Computed values

Within LDA+SOC, B2Mn2Y (I4/mmm) is found to have a mean density of states in a window of roughly ±0.2 eV centred on EF of 0.761 states/eV per atom, a max. atomic spin moment ms of 0.764 Bohr magnetons and a largest magnitude of the atomic orbital moment μL of 0.019 Bohr magnetons.
Within r²SCAN, BiPd2Te (P-6m2) (+2.4% uniaxial strain along [1-100]) is found to have a mean density of states in a window of roughly ±0.2 eV centred on EF of 0.490 states/eV per atom, an average Fermi velocity of 6.001 10⁵ m/s, a strain energy of 2.443 meV/atom and a σ_uniaxial (tensile > 0) of 1.472 GPa.
Rh5Al3 (Cmmm) (+2% biaxial strain in the (010) plane, other dimensions held) was studied in r²SCAN+SOC, where its mean density of states in a window of roughly ±0.2 eV centred on EF equals 0.584 states/eV per atom.
AuMoPt (Cmmm) (on the lattice of MoPdPt) was studied in PBEsol, where its mean density of states in a window of roughly ±0.2 eV centred on EF equals 0.677 states/eV per atom, its Hill-averaged shear modulus GH equals 115.4 GPa, its isotropic Young's modulus in the Voigt–Reuss–Hill (VRH) scheme equals 309.1 GPa, its VRH Poisson's ratio equals 0.340, its polycrystalline longitudinal elastic wave velocity vl equals 5.099 km s⁻¹ and its polycrystalline shear wave velocity equals 2.513 km s⁻¹.
full-Heusler Co2GaZr (+2% biaxial strain in the (001) plane) was studied in PBEsol, where its mean density of states in a window of roughly ±0.2 eV centred on EF equals 0.526 states/eV per atom, its average Fermi velocity equals 2.762 10⁵ m/s, its spin polarization near the Fermi level equals 54.17 %, its max. atomic spin moment ms equals 0.557 Bohr magnetons, its MAE (positive for easy axis) equals -0.003 meV/atom and its MAE density (easy axis if positive) equals -0.030 MJ/m³.
ordered In0.6Al0.4P (C2/m) (+1.2% biaxial strain in the (001) plane) was studied in LDA, where its mean density of states in a window of roughly ±0.2 eV centred on EF equals 0.477 states/eV per atom.
La4Hf2O (I4/mmm) was studied in vdW-DF, where its mean density of states in a window of roughly ±0.2 eV centred on EF equals 1.159 states/eV per atom.
Nb2PtSe6 (C2/m) was studied in MS1, where its mean density of states in a window of roughly ±0.2 eV centred on EF equals 0.507 states/eV per atom.